Task: estimate the one-shot HSE06 on r²SCAN+rVV10 orbitals and geometries result for a free-standing ZrO2 slab (parent phase: cubic Fm-3m, orientation: (110), cation layers: 12) (bare slab, symmetry preserved) (remark: not checked against measurements; keeps its phase only while its symmetry is held; the k-mesh can miss a band edge).
Answer: VBM depth below the mean vacuum level of the two faces 5.95 eV, electron affinity E_vac − EC (avg. of both sides) 1.33 eV and theoretical band gap (counting any surface states) 4.62 eV

Task: estimate the r2SCAN result for the metal atom (of those within 4 Å) whose 1s level changes most at interstitial H (charge +1) in amorphous In-Ga-Zn-O (In:Ga:Zn = 5:1:3) (remark: such values missed their lab check; a learned potential made the glass; some sites aren't minima in HSE06; some sites include a lasting rearrangement of the glass).
Answer: mean absolute ⁶⁷Zn quadrupolar coupling constant C_Q over 6 sites where that atom is Zn 25.8 MHz, lower end of the range of ⁶⁷Zn C_Q magnitudes across 6 sites occupied by zinc 17.0 MHz, largest absolute ⁶⁷Zn quadrupole coupling constant C_Q among 6 sites occupied by Zn 46.2 MHz and ⁶⁷Zn C_Q magnitude std. dev. (1σ, 6 Zn sites) 12.7 MHz

Task: estimate the r²SCAN on r²SCAN+rVV10 geometries result for a free-standing (-111) slab of monoclinic (P21/c) HfO2 with 6 cation layers (2 Hf replaced by Dy in the middle of the film, with 1 O vacancy, per 44 Å² cell, no adsorbates) (remark: not checked against measurements).
Answer: solution energy (taking up bixbyite Dy2O3 and giving off monoclinic HfO2) 0.805 eV per Dy and absolute value of the change in the vacuum potential jump on dopant incorporation 0.51 eV

Q: What does r2SCAN give for elemental rhodium (Fm-3m) (pulled along [100] under a steady isostatic pressure of 4 GPa, otherwise free to deform, stress and strain zeroed after pressurization) (remark: run without spin, though a magnetic state lies lower at the highest stress; past the first instability in r2SCAN)?
A: The d_min(Rh–Rh) at peak stress (neighbor pairs of the unstrained lattice) is 2.5 Å and the longest Rh–Rh bond length at peak stress (bonds as defined in the unstrained crystal) is 3.07 Å.

Task: estimate the HSE06-D3(BJ)//r²SCAN+rVV10 result for the etch step (*Si)SiBr3 + HBr(g) → *SiH + SiBr4(g) (HBr breaking the last Si-Si back bond; once the site has reacted with 2 HBr) on H/Si(100)-(2×1) with H-Si-Si-H dimers (lateral cell size: 1.18 nm²) (remark: its k-points omit Γ, so the gap may be too wide).
Answer: theoretical pre-reaction bandgap of the thin slab with surface states 2.24 eV, slab valence band maximum (VBM) including surface states, relative to vacuum, before reaction -5.80 eV, E_LUMO − E_vac of the slab before reaction -3.57 eV and theoretical band gap of the thin slab at the transition state, including surface states 1.50 eV

Q: What does ωB97X-D3(BJ) give for the transition state of the gas-phase silylation Ti(N(CH3)2)2Cl2 + SiH4 → Ti(N(CH3)2)2(SiH3)Cl + HCl (singlet-state reaction)?
A: The imaginary frequency magnitude is 248 cm^-1, the Ti–H bond length (additional bond between the reactants) is 2.10 Å, the Ti-H MBO (additional reactant–reactant bond) is 0.13 and the total Hirshfeld charge of the reactant 1 fragment is 0.05 e.

Task: estimate the ωB97M-V/SMD//B3LYP-D4 with 12 explicit outer waters and a learned potential's vibrations result for the aqueous conversion of [Pb(HO2)3(H2O)]⁻ (seesaw, singlet, ligand bound by 3 O, protonated at O ×3) to [Pb(HO2)3]⁻ (trigonal pyramidal, singlet, ligand bound by 3 O, protonated at O ×3) (balanced by liquid water; ligand, in any protonation state: peroxide) (remark: not checked against measurements; unsure by about 10 kJ/mol).
Answer: standard Gibbs energy change at 25 °C 1.0 kJ mol⁻¹

Task: estimate the r²SCAN ΔSCF on r²SCAN+rVV10 geometries result for a surface Ti atom (bonded to 5 N, and to N of the adsorbate; level with the adsorbate-free surface's top heavy atom; one of 2 alike) beside the adsorbed product of the step HfCp(NMe2)3 → Hf(C5H5)(NMe2)2* + NMe2* on bare (100) face of TiN (θ = 0.86 nm⁻²) (remark: its lab check passed, but had no case like this; the program warned about the relaxation's electronic state; the product may have lower forms).
Answer: EB(Ti 2p3/2) − EB(substrate Ti 2p3/2) 0.00 eV, Ti 2p3/2 CLS in the initial-state approximation, relative to the substrate peak 0.01 eV and Ti 2p3/2 core-level shift from the substrate line (final-state part only) -0.01 eV

Q: What does HSE06 give for Zr-site La (La_Zr) in ordered Hf0.5Zr0.5O2 (Pc) (polar orthorhombic phase, Hf and Zr in alternate (001) planes, charge +2, spin 3/2, about C1 symmetry, nucleus: O with 1 Hf at 2.09 Å, 1 O at 2.09 Å, 1 Zr at 2.14 Å and 1 La at 2.32 Å, 5.2 Å from the atom with the most spin) (remark: a lower, rearranged state exists; the ground state is unsure; the defect's images may have set the spin's place)?
A: The oxygen-17 hyperfine interaction tensor eigenvalue closest to zero is 9.20 MHz, the ¹⁷O HFC principal value Aii (second largest in magnitude) is 9.40 MHz, the ¹⁷O A-tensor eigenvalue of largest magnitude is -77.7 MHz and the core-polarization contribution to the ¹⁷O isotropic hyperfine coupling constant is 25.1 MHz.

Q: What does harmonic transition-state theory on rev-vdW-DF2 give for CH3NH(a) → CH3N(a) + H(a) on the Co(0001) facet (remark: this method missed its lab check on barriers)?
A: The decadic logarithm of the forward rate coefficient in s⁻¹ at 200 °C is 9.2, the decadic logarithm of the forward rate coefficient in s⁻¹ at 300 °C is 10.0, the decadic logarithm of the forward rate coefficient in s⁻¹ at 400 °C is 10.5 and the base-10 logarithm of the per-site reverse rate constant in s⁻¹ at 300 °C and unit coverages is 3.1.

Q: What does transition-state theory on optB88-vdW//r²SCAN+rVV10 give for tricarbonyl(trimethylenemethane)ruthenium adsorbed on a full inhibitor layer of thiophene (bound by thiophene → C4H4S*; 2.5 per nm²) on bare Ru(0001) slab (1.57 nm² periodic slab model) (remark: not checked against measurements; with estimated vibrations)?
A: The Arrhenius activation energy Ea,des for desorption of the intact molecule, T = 250 °C is 0.79 eV, the log10 k_des (k_des in s⁻¹) for desorption of the intact molecule at 150 °C is 8.2, the log10 k_des (k_des in s⁻¹) for desorption of the intact molecule at 250 °C is 10.0 and the log10 k_des (k_des in s⁻¹) for desorption of the intact molecule at 350 °C is 11.2.

Task: estimate the CCSD(T)//PBE0-D3(BJ) result for the gas-phase reaction BMe2(NHiPr) → BMe2(NH2) + propene (remark: not checked against measurements).
Answer: enthalpy of reaction at 298 K 68.5 kJ mol⁻¹